Simulation summary

Within r2SCAN, the (11-20) surface of PdAu3In3Sn3 [P3m1] (6.7 Å film) is found to have a surface energy of 0.74 J/m².

a Cu₇Zn₂(101̄0) slab [P6̄2m] (t_film = 6.0 Å) was studied in GAM (remark: doubtful: it includes the strain energy of another functional's geometry), where its surface energy equals 1.17 J/m².